- short-circuited W(110)/Pca2_1-Hf₀.₅Zr₀.₅O₂(001)/W(110) heterostructure, 8 cation planes thick, ordered alloy, bcc W strained to fit the film, abrupt single-domain model, polarization counted from cubic fluorite, with 1/6 O removed for each outermost cation at its top interface, polarized toward the top interface: RPBE on r2SCAN+rVV10 geometries (remark: not checked against measurements; includes any change in the interface's reconstruction) uncorrected ΔE_red (stoichiometric → reduced interface, vs. O₂ at 0 K) 3.95 eV per O removed